Hf9TaNb2O3 in P-3m1, No. 164
functional: AM05
remark: doubtful: it includes the strain energy of another functional's geometry
energy relative to the composition-weighted average of Hf3NbO and Hf3TaO in their Pm-3m forms: -0.245 meV per atom